Computed values

Compound	Symmetry	Functional	Remark	Lattice thermal conductivity anisotropy κ_max/κ_min at 300 K (r2SCAN+U, BTE)	κ_lat along the lowest-conductivity axis (T = 300 K, BTE, r²SCAN+U) [W/m-K]	Mean phonon thermal conductivity κph at 300 K calculated using r2SCAN with a Hubbard U correction [W/m-K]
KNaNi2O4	P21/c	Boltzmann equation in r2SCAN+U	without scattering by spins	2.39	4.77	8.49